Computed values

Crystal; Symmetry; Functional; Result
Sr₃P₂; I-42d; r2SCAN+rVV10; mean atomic volume 30.0 Å³ per atom
η-carbide-type Mo₃Fe₃N; -; r2SCAN; magnetic moment 1.20 μB/atom